First-principles data

rVV10 gives stibnite Sb2S3 (Pnma) (+4.5% biaxial strain in the (001) plane) a total energy per atom referenced to zero strain of 17.96 meV atom⁻¹ and a mean biaxial stress (tension positive) of 2.340 GPa. BEEF-vdW gives Sc2InAlN4 (No. 12) (-2.4% uniaxial strain along [100]) a total energy per atom referenced to zero strain of 7.141 meV atom⁻¹ and an applied uniaxial stress (σ > 0 for tension) of -8.371 GPa. PET-MAD-S 1.6 (machine-learned potential) predicts that LaTaO4 (Cmc21) (+3% biaxial strain in the (100) plane) has a total energy per atom referenced to zero strain of 15.77 meV atom⁻¹ and a mean biaxial stress (tension positive) of 5.931 GPa. GGA-PBEsol gives magnesium orthovanadate (No. 64) (-1% biaxial strain in the (001) plane) a total energy per atom referenced to zero strain of 1.564 meV atom⁻¹ and a mean biaxial stress (tension positive) of -2.303 GPa. SCAN predicts that zinc-blende indium(III) antimonide (+3.6% uniaxial strain along [110]) has a total energy per atom referenced to zero strain of 7.558 meV atom⁻¹ and an applied uniaxial stress (σ > 0 for tension) of 1.978 GPa. GGA-PBEsol gives AgIn3Sb2Te2 (No. 115) (+3% biaxial strain in the (001) plane) a total energy per atom referenced to zero strain of 8.344 meV atom⁻¹ and a mean biaxial stress (tension positive) of 1.299 GPa. GGA-PBEsol predicts that Cu2Ga2Se3Te (No. 5) (+3.6% shear strain between [100] and [010]) has a total energy per atom referenced to zero strain of 3.685 meV atom⁻¹ and a shearing stress of 1.441 GPa. r2SCAN+D3(BJ) gives WMo2S5Te (P3m1) (+0.5% biaxial strain in the (0001) plane) a total energy per atom referenced to zero strain of 0.752 meV atom⁻¹ and a mean biaxial stress (tension positive) of 1.244 GPa. vdW-DF-C09 gives Cd2HgZnS4 (No. 160) (+3% uniaxial strain along [1-100]) a total energy per atom referenced to zero strain of 2.928 meV atom⁻¹ and an applied uniaxial stress (σ > 0 for tension) of 1.372 GPa. AM05 predicts that LiSn2I5 (No. 5) (+2% uniaxial strain along [100]) has a total energy per atom referenced to zero strain of 0.562 meV atom⁻¹ and an applied uniaxial stress (σ > 0 for tension) of 0.232 GPa. r²SCAN gives MgCd3S2Se2 (No. 160) (+1% biaxial strain in the (0001) plane) a total energy per atom referenced to zero strain of 1.758 meV atom⁻¹ and a mean biaxial stress (tension positive) of 1.319 GPa. SevenNet-0 (machine-learned potential) gives In2GaAl2N5 (No. 160) (+1% uniaxial strain along [1-100]) a total energy per atom referenced to zero strain of 0.819 meV atom⁻¹ and an applied uniaxial stress (σ > 0 for tension) of 2.038 GPa. GGA-PBEsol predicts that AgAl3As2Te2 (P-4m2) (+1.6% biaxial strain in the (100) plane) has a total energy per atom referenced to zero strain of 4.634 meV atom⁻¹ and a mean biaxial stress (tension positive) of 1.756 GPa. GFN1-xTB (tight binding) gives Ga4Al2P3As3 (P-4m2) (+3% uniaxial strain along [100]) a total energy per atom referenced to zero strain of 5.082 meV atom⁻¹ and an applied uniaxial stress (σ > 0 for tension) of 2.420 GPa. r²SCAN gives Rb3NbSeTe3 (No. 160) (+1.2% biaxial strain in the (0001) plane) a total energy per atom referenced to zero strain of 0.704 meV atom⁻¹ and a mean biaxial stress (tension positive) of 0.227 GPa. GGA-PBEsol gives La6Cu3Ni (Amm2) (+0.5% uniaxial strain along [010]) a total energy per atom referenced to zero strain of 0.104 meV atom⁻¹ and an applied uniaxial stress (σ > 0 for tension) of 0.263 GPa. WC predicts that zinc telluride (No. 181) (+1.5% uniaxial strain along [0001]) has a total energy per atom referenced to zero strain of 1.183 meV atom⁻¹ and an applied uniaxial stress (σ > 0 for tension) of 1.030 GPa. SevenNet-0 (machine-learned potential) gives SnSi2 (No. 156) (+1.2% biaxial strain in the (0001) plane) a total energy per atom referenced to zero strain of 2.282 meV atom⁻¹ and a mean biaxial stress (tension positive) of 1.208 GPa. vdW-DF-cx gives Hf2SnS4Se2 (No. 164) (+1.8% shear strain between [0001] and [1-100]) a total energy per atom referenced to zero strain of 0.204 meV atom⁻¹ and a shearing stress of 0.154 GPa. HSE12s predicts that LuIr (No. 194) (-2.4% uniaxial strain along [0001]) (remark: doubtful) has a total energy per atom referenced to zero strain of 3.196 meV atom⁻¹. GGA-PBEsol predicts that SiGeO4 (P1) (-0.5% biaxial strain in the (100) plane) has a total energy per atom referenced to zero strain of 0.177 meV atom⁻¹ and a mean biaxial stress (tension positive) of -0.430 GPa. r²SCAN predicts that La3LuO6 (P3m1) (+3.6% uniaxial strain along [0001], other dimensions held) has a total energy per atom referenced to zero strain of 8.727 meV atom⁻¹ and an applied uniaxial stress (σ > 0 for tension) of 4.894 GPa. PET-OMat-S+D3(BJ) (machine-learned potential) gives MgZnO2 (No. 160) (-4.5% uniaxial strain along [11-20]) a total energy per atom referenced to zero strain of 10.24 meV atom⁻¹ and an applied uniaxial stress (σ > 0 for tension) of -6.230 GPa. r²SCAN gives Cs2H2FCl3 (No. 42) (+2.4% uniaxial strain along [100]) a total energy per atom referenced to zero strain of 0.677 meV atom⁻¹ and an applied uniaxial stress (σ > 0 for tension) of 0.325 GPa.